Calculated properties

With HSE06, we obtain for Ga4PNSb2 (Amm2, no. 38) a density of states N(E) averaged over approximately EF ± 0.2 eV of 0.195 states/eV per atom, a shear modulus (VRH average) of 25.56 GPa, a Hill Young's modulus EH of 68.56 GPa, a ν (Hill average) of 0.341, an empirical-model Hv of 3.860 GPa and an isotropic aggregate VP of 4.415 km/s.
Calculations on A15 Ta3Au (Pm-3n) (+0.5% uniaxial strain along [001]) with LDA yield a density of states N(E) averaged over approximately EF ± 0.2 eV of 1.429 states/eV per atom.
With HSE12, we obtain for Ti3VC2Sb2 (P3m1, no. 156) a density of states N(E) averaged over approximately EF ± 0.2 eV of 0.350 states/eV per atom.
Calculations on Y2TeSe (R3m) (+1.5% uniaxial strain along [11-20], other dimensions held) with r²SCAN yield a density of states N(E) averaged over approximately EF ± 0.2 eV of 0.182 states/eV per atom, a strain energy per atom of 2.124 meV per atom and a tension-positive uniaxial stress of 1.688 GPa.
With GGA-PBEsol, we obtain for YRh2B2 (Fddd, no. 70) a density of states N(E) averaged over approximately EF ± 0.2 eV of 0.430 states/eV per atom, a shear modulus (VRH average) of 41.62 GPa, a Hill Young's modulus EH of 116.3 GPa, a ν (Hill average) of 0.397, an isotropic aggregate VP of 5.702 km/s and a polycrystalline shear wave velocity of 2.355 km/s.
Calculations on Sc2HfZnN (P4/mmm) (on the lattice of Sc2TiZnN) with GGA-PBEsol yield a density of states N(E) averaged over approximately EF ± 0.2 eV of 0.370 states/eV per atom, a direction-averaged Drude plasma frequency of 3.401 eV, a bare in-plane plasma frequency ωp,ab of 3.148 eV, an unscreened plasma frequency along c of 3.858 eV, a ρ0λ averaged over transport directions of 19.15 10⁻¹⁶ Ω m² and a bulk resistivity × MFP, basal plane of 21.44 10⁻¹⁶ Ω m².
Calculations on Zr4GeSi (I422, no. 97) with r²SCAN yield a density of states N(E) averaged over approximately EF ± 0.2 eV of 0.444 states/eV per atom, a direction-averaged Drude plasma frequency of 3.612 eV, a bare in-plane plasma frequency ωp,ab of 2.859 eV, an unscreened plasma frequency along c of 4.774 eV, a ρ0λ averaged over transport directions of 18.56 10⁻¹⁶ Ω m² and a bulk resistivity × MFP, basal plane of 26.75 10⁻¹⁶ Ω m².
Calculations on Cd4Pd2GaAl (P-6m2) with HSE06 yield a density of states N(E) averaged over approximately EF ± 0.2 eV of 0.192 states/eV per atom.
Calculations on CaCuGeSi2 (I4mm, no. 107) with MS2 yield a density of states N(E) averaged over approximately EF ± 0.2 eV of 0.196 states/eV per atom.
Calculations on PdNiSn (P42/mmc, no. 131) with r²SCAN yield a density of states N(E) averaged over approximately EF ± 0.2 eV of 0.519 states/eV per atom.
Calculations on TaNiAs (P63/mmc, no. 194) with GGA-PBEsol yield a density of states N(E) averaged over approximately EF ± 0.2 eV of 0.438 states/eV per atom, a shear modulus (VRH average) of 75.00 GPa, a Hill Young's modulus EH of 201.0 GPa, an elastic modulus C11 of 340.3 GPa, an elastic modulus C12 of 213.1 GPa and an elastic modulus C13 of 147.7 GPa.
With LDA, we obtain for BaGaN (P4/nmm, no. 129) a density of states N(E) averaged over approximately EF ± 0.2 eV of 0.305 states/eV per atom.
Calculations on Ca2AuIn (P4/mmm, no. 123) with LDA yield a density of states N(E) averaged over approximately EF ± 0.2 eV of 0.574 states/eV per atom.
Calculations on ZrCoNiSi2 (I-4m2, no. 119) (uniaxial [001] strain of -2%) with r²SCAN yield a density of states N(E) averaged over approximately EF ± 0.2 eV of 0.366 states/eV per atom, a spin polarization near the Fermi level of 8.77 %, a maximum atom-resolved spin moment of 1.011 Bohr magnetons, a strain energy per atom of 3.802 meV per atom and a tension-positive uniaxial stress of -4.600 GPa.
Calculations on Ti2VSi2 (P4/mbm, no. 127) (uniaxial [110] strain of -0.5%) with LDA (VWN) yield a density of states N(E) averaged over approximately EF ± 0.2 eV of 0.558 states/eV per atom.
With r²SCAN, we obtain for LaMn2AlGaSi (P4mm, no. 99) (remark: doubtful: it relaxed to a cell whose proportions differ from the given one's by over 8%) a density of states N(E) averaged over approximately EF ± 0.2 eV of 0.430 states/eV per atom, a spin polarization near the Fermi level of 1.04 % and a maximum atom-resolved spin moment of 3.132 Bohr magnetons.
Calculations on YCu2GeAs (I4mm) with LDA yield a density of states N(E) averaged over approximately EF ± 0.2 eV of 0.484 states/eV per atom.
With OFR2, we obtain for LaPtAs (I41md) (+1.5% biaxial strain in the (110) plane) a density of states N(E) averaged over approximately EF ± 0.2 eV of 0.459 states/eV per atom, a strain energy per atom of 5.452 meV per atom and an average in-plane normal stress (+ tensile, − compressive) of 2.606 GPa.
Calculations on Sn3Sb2 (P-3m1) with LDA yield a density of states N(E) averaged over approximately EF ± 0.2 eV of 0.497 states/eV per atom.
With rev-vdW-DF2, we obtain for Y2HfO3 (I4/mmm, no. 139) a density of states N(E) averaged over approximately EF ± 0.2 eV of 0.450 states/eV per atom.
Calculations on C49 HfGe2 (uniaxial [001] strain of -1%) with r²SCAN yield a density of states N(E) averaged over approximately EF ± 0.2 eV of 0.274 states/eV per atom, a strain energy per atom of 1.112 meV per atom and a tension-positive uniaxial stress of -1.951 GPa.
Calculations on RuAl3 (Pm-3n, no. 223) with HSE06 yield a density of states N(E) averaged over approximately EF ± 0.2 eV of 0.253 states/eV per atom.
Calculations on BaPt4Ga (F-43m) with HSE06 yield a density of states N(E) averaged over approximately EF ± 0.2 eV of 0.247 states/eV per atom.
With GGA-PBEsol, we obtain for InAu2Sb (Pm, no. 6) (uniaxial [010] strain of +0.75%) a density of states N(E) averaged over approximately EF ± 0.2 eV of 0.395 states/eV per atom, a Fermi-surface average of vF of 9.055 10⁵ m/s, a strain energy per atom of 0.232 meV per atom and a tension-positive uniaxial stress of 0.354 GPa.
With HSE06, we obtain for Ga3AlAs3N (Pmm2, no. 25) (fixed Ga3AlP3N cell) a density of states N(E) averaged over approximately EF ± 0.2 eV of 0.017 states/eV per atom.
With r²SCAN, we obtain for L12 Pt3Ni (Pm-3m) (+2.25% shear strain between [110] and [001]) a density of states N(E) averaged over approximately EF ± 0.2 eV of 1.024 states/eV per atom, a Fermi-surface average of vF of 3.419 10⁵ m/s, a maximum atom-resolved spin moment of 1.087 Bohr magnetons and a shear component of the stress tensor of 2.150 GPa.
Calculations on Ti3MoC2N2 (Cmmm, no. 65) with r2SCAN+SOC yield a density of states N(E) averaged over approximately EF ± 0.2 eV of 0.335 states/eV per atom.
Calculations on Ti2Ni3 (C2/m) with GGA-PBEsol yield a density of states N(E) averaged over approximately EF ± 0.2 eV of 0.946 states/eV per atom, a shear modulus (VRH average) of 55.73 GPa, a Hill Young's modulus EH of 151.7 GPa, a ν (Hill average) of 0.361, an isotropic aggregate VP of 5.912 km/s and a polycrystalline shear wave velocity of 2.759 km/s.
With TPSS, we obtain for InSn (P4/mmm, no. 123) a density of states N(E) averaged over approximately EF ± 0.2 eV of 0.511 states/eV per atom and a Fermi-surface average of vF of 11.44 10⁵ m/s.
With GGA-PBEsol, we obtain for Ti4Si2CN (P-3m1, no. 164) a density of states N(E) averaged over approximately EF ± 0.2 eV of 0.391 states/eV per atom, a shear modulus (VRH average) of 126.3 GPa, a Hill Young's modulus EH of 308.9 GPa, an elastic modulus C11 of 316.4 GPa, an elastic modulus C12 of 100.3 GPa and an elastic modulus C13 of 123.7 GPa.
With WC, we obtain for La3AgAl3Ge2 (P-62m, no. 189) a density of states N(E) averaged over approximately EF ± 0.2 eV of 0.501 states/eV per atom.
With v2-sregTM, we obtain for Ti3In (I4/mmm, no. 139) (uniaxial [001] strain of +2%) a density of states N(E) averaged over approximately EF ± 0.2 eV of 0.913 states/eV per atom and a Fermi-surface average of vF of 2.485 10⁵ m/s.